{"compound": "Zr5AgPb3", "space_group": "P6_3/mcm", "method": "DFT-r2SCAN", "imaginary part of the dielectric constant due to interband transitions at 3 eV": 14, "imaginary part of the dielectric constant due to interband transitions at 5 eV": 13}
{"compound": "Th2Re2Si2C", "space_group": "C2/m", "method": "DFT-r2SCAN", "imaginary part of the dielectric constant due to interband transitions at 3 eV": 18, "imaginary part of the dielectric constant due to interband transitions at 5 eV": 11}
{"compound": "VWMo2", "space_group": "P4/mmm", "method": "DFT-r2SCAN", "imaginary part of the dielectric constant due to interband transitions at 3 eV": 22, "imaginary part of the dielectric constant due to interband transitions at 5 eV": 18}
{"compound": "Mg6CuAu5", "space_group": "Cmmm", "method": "DFT-r2SCAN", "imaginary part of the dielectric constant due to interband transitions at 0.5 eV": 47, "imaginary part of the dielectric constant due to interband transitions at 0.75 eV": 25, "imaginary part of the dielectric constant due to interband transitions at 1 eV": 21, "imaginary part of the dielectric constant due to interband transitions at 1.25 eV": 26, "imaginary part of the dielectric constant due to interband transitions at 1.5 eV": 32, "imaginary part of the dielectric constant due to interband transitions at 2 eV": 13}
{"compound": "Zn4Ga4Al3", "space_group": "P-1", "method": "DFT-r2SCAN", "imaginary part of the dielectric constant due to interband transitions at 0.5 eV": 148, "imaginary part of the dielectric constant due to interband transitions at 0.75 eV": 91, "imaginary part of the dielectric constant due to interband transitions at 1 eV": 66, "imaginary part of the dielectric constant due to interband transitions at 1.25 eV": 52, "imaginary part of the dielectric constant due to interband transitions at 1.5 eV": 43, "imaginary part of the dielectric constant due to interband transitions at 2 eV": 34}
{"compound": "Y2Al3Ge2", "space_group": "C2/m", "method": "DFT-r2SCAN", "imaginary part of the dielectric constant due to interband transitions at 0.5 eV": 37, "imaginary part of the dielectric constant due to interband transitions at 0.75 eV": 42, "imaginary part of the dielectric constant due to interband transitions at 1 eV": 36, "imaginary part of the dielectric constant due to interband transitions at 1.25 eV": 32, "imaginary part of the dielectric constant due to interband transitions at 1.5 eV": 28, "imaginary part of the dielectric constant due to interband transitions at 2 eV": 28}
{"compound": "BaNi2Zn", "space_group": "Pmma", "method": "DFT-r2SCAN", "imaginary part of the dielectric constant due to interband transitions at 0.5 eV": 29, "imaginary part of the dielectric constant due to interband transitions at 0.75 eV": 28, "imaginary part of the dielectric constant due to interband transitions at 1 eV": 27, "imaginary part of the dielectric constant due to interband transitions at 1.25 eV": 21, "imaginary part of the dielectric constant due to interband transitions at 1.5 eV": 20, "imaginary part of the dielectric constant due to interband transitions at 2 eV": 16}
{"compound": "Mg3Pt2Zn4", "space_group": "P-3m1", "method": "DFT-r2SCAN", "imaginary part of the dielectric constant due to interband transitions at 3 eV": 12, "imaginary part of the dielectric constant due to interband transitions at 5 eV": 5.3}
{"compound": "Ca2Zn7In", "space_group": "P-4m2", "method": "DFT-r2SCAN", "imaginary part of the dielectric constant due to interband transitions at 0.5 eV": 60, "imaginary part of the dielectric constant due to interband transitions at 0.75 eV": 38, "imaginary part of the dielectric constant due to interband transitions at 1 eV": 21, "imaginary part of the dielectric constant due to interband transitions at 1.25 eV": 18, "imaginary part of the dielectric constant due to interband transitions at 1.5 eV": 17, "imaginary part of the dielectric constant due to interband transitions at 2 eV": 12}
{"compound": "Ta3IrN", "space_group": "Cmcm", "method": "DFT-r2SCAN", "imaginary part of the dielectric constant due to interband transitions at 0.5 eV": 72, "imaginary part of the dielectric constant due to interband transitions at 0.75 eV": 57, "imaginary part of the dielectric constant due to interband transitions at 1 eV": 40, "imaginary part of the dielectric constant due to interband transitions at 1.25 eV": 30, "imaginary part of the dielectric constant due to interband transitions at 1.5 eV": 32, "imaginary part of the dielectric constant due to interband transitions at 2 eV": 24}
{"compound": "LaRhPt", "space_group": "P-6m2", "method": "DFT-r2SCAN", "imaginary part of the dielectric constant due to interband transitions at 0.5 eV": 15, "imaginary part of the dielectric constant due to interband transitions at 0.75 eV": 13, "imaginary part of the dielectric constant due to interband transitions at 1 eV": 20, "imaginary part of the dielectric constant due to interband transitions at 1.25 eV": 31, "imaginary part of the dielectric constant due to interband transitions at 1.5 eV": 40, "imaginary part of the dielectric constant due to interband transitions at 2 eV": 33}
{"compound": "YZrFe8B2", "space_group": "P6/mmm", "method": "DFT-r2SCAN", "imaginary part of the dielectric constant due to interband transitions at 0.5 eV": 56, "imaginary part of the dielectric constant due to interband transitions at 0.75 eV": 52, "imaginary part of the dielectric constant due to interband transitions at 1 eV": 40, "imaginary part of the dielectric constant due to interband transitions at 1.25 eV": 36, "imaginary part of the dielectric constant due to interband transitions at 1.5 eV": 28, "imaginary part of the dielectric constant due to interband transitions at 2 eV": 25}
{"compound": "rutile NbO2", "method": "DFT-r2SCAN", "imaginary part of the dielectric constant due to interband transitions at 3 eV": 0.12, "imaginary part of the dielectric constant due to interband transitions at 5 eV": 5.7}
{"compound": "Sc6GeTe5", "space_group": "C2/m", "method": "DFT-r2SCAN", "imaginary part of the dielectric constant due to interband transitions at 3 eV": 7.3, "imaginary part of the dielectric constant due to interband transitions at 5 eV": 8.7}
{"compound": "CoIr2", "space_group": "P-3m1", "method": "DFT-r2SCAN", "imaginary part of the dielectric constant due to interband transitions at 3 eV": 17, "imaginary part of the dielectric constant due to interband transitions at 5 eV": 6.5}
{"compound": "Hf4Rh2In5", "space_group": "P2/m", "method": "DFT-r2SCAN", "imaginary part of the dielectric constant due to interband transitions at 3 eV": 16, "imaginary part of the dielectric constant due to interband transitions at 5 eV": 12}
{"compound": "DyAuIn", "space_group": "P-62m", "method": "DFT-r2SCAN", "imaginary part of the dielectric constant due to interband transitions at 3 eV": 17, "imaginary part of the dielectric constant due to interband transitions at 5 eV": 5.6}
{"compound": "Cu5Au7", "space_group": "C2/m", "method": "DFT-r2SCAN", "imaginary part of the dielectric constant due to interband transitions at 0.5 eV": 82, "imaginary part of the dielectric constant due to interband transitions at 0.75 eV": 34, "imaginary part of the dielectric constant due to interband transitions at 1 eV": 12, "imaginary part of the dielectric constant due to interband transitions at 1.25 eV": 6.1, "imaginary part of the dielectric constant due to interband transitions at 1.5 eV": 3.7, "imaginary part of the dielectric constant due to interband transitions at 2 eV": 7.7}
{"compound": "CrNi4Cu", "space_group": "P4/mmm", "method": "DFT-r2SCAN", "imaginary part of the dielectric constant due to interband transitions at 3 eV": 14, "imaginary part of the dielectric constant due to interband transitions at 5 eV": 7.1}
{"compound": "Sr2Au2Zn", "space_group": "C2/m", "method": "DFT-r2SCAN", "imaginary part of the dielectric constant due to interband transitions at 0.5 eV": 87, "imaginary part of the dielectric constant due to interband transitions at 0.75 eV": 50, "imaginary part of the dielectric constant due to interband transitions at 1 eV": 27, "imaginary part of the dielectric constant due to interband transitions at 1.25 eV": 24, "imaginary part of the dielectric constant due to interband transitions at 1.5 eV": 19, "imaginary part of the dielectric constant due to interband transitions at 2 eV": 10}
{"compound": "YAg6Al2", "space_group": "P4/mmm", "method": "DFT-r2SCAN", "imaginary part of the dielectric constant due to interband transitions at 0.5 eV": 105, "imaginary part of the dielectric constant due to interband transitions at 0.75 eV": 69, "imaginary part of the dielectric constant due to interband transitions at 1 eV": 37, "imaginary part of the dielectric constant due to interband transitions at 1.25 eV": 27, "imaginary part of the dielectric constant due to interband transitions at 1.5 eV": 16, "imaginary part of the dielectric constant due to interband transitions at 2 eV": 9.5}
{"compound": "Y2InAlC", "space_group": "P4/mmm", "method": "DFT-r2SCAN", "imaginary part of the dielectric constant due to interband transitions at 0.5 eV": 13, "imaginary part of the dielectric constant due to interband transitions at 0.75 eV": 24, "imaginary part of the dielectric constant due to interband transitions at 1 eV": 26, "imaginary part of the dielectric constant due to interband transitions at 1.25 eV": 31, "imaginary part of the dielectric constant due to interband transitions at 1.5 eV": 30, "imaginary part of the dielectric constant due to interband transitions at 2 eV": 24}
{"compound": "RuZn2Ga", "space_group": "P21/m", "method": "DFT-r2SCAN", "imaginary part of the dielectric constant due to interband transitions at 0.5 eV": 28, "imaginary part of the dielectric constant due to interband transitions at 0.75 eV": 17, "imaginary part of the dielectric constant due to interband transitions at 1 eV": 15, "imaginary part of the dielectric constant due to interband transitions at 1.25 eV": 17, "imaginary part of the dielectric constant due to interband transitions at 1.5 eV": 19, "imaginary part of the dielectric constant due to interband transitions at 2 eV": 20}
{"compound": "MgRhCuZn", "space_group": "F-43m", "method": "DFT-r2SCAN", "imaginary part of the dielectric constant due to interband transitions at 0.5 eV": 47, "imaginary part of the dielectric constant due to interband transitions at 0.75 eV": 30, "imaginary part of the dielectric constant due to interband transitions at 1 eV": 8.9, "imaginary part of the dielectric constant due to interband transitions at 1.25 eV": 8.1, "imaginary part of the dielectric constant due to interband transitions at 1.5 eV": 11, "imaginary part of the dielectric constant due to interband transitions at 2 eV": 11}